Crystal; Symmetry; System; Theory; Result
YInS3; P21/m; -; HSE06 with spin-orbit coupling where it matters, at 300 K; density-of-states mass of the holes in HSE06 2.00 mₑ
HoCu2In; Fm-3m; -; r²SCAN; "density 9.61 g/cm³; energy above competing phases 31 meV/atom; states at Fermi level 0.32 per eV per atom"
MgZn3Se4; P-43m; (331) surface; r2SCAN+rVV10; surface energy 0.72 J/m²
orthorhombic Sc3AgS; No. 62; -; r2SCAN with the coupling to phonons; Sommerfeld coefficient γ in r2SCAN 10.14 mJ/(mol K²)
orthorhombic V3C; No. 63; -; r²SCAN; "shear modulus 145 GPa; Young's modulus 366 GPa"
triclinic Na6Hf2O7; No. 2; -; r²SCAN; volume 12.9 Å³ per atom
chalcopyrite silver gallium selenide; -; -; derived from AMSET without the carriers' screening of phonons (r2SCAN's bands fitted to HSE06's, with spin-orbit coupling), and from the phonons' Boltzmann equation (r2SCAN); peak figure of merit with holes at 600 K for the lattice scaled from 300 K 0.75
Ba3SrTa2O9; P63/mmc; -; HSE06; net moment 0.00 μB per atom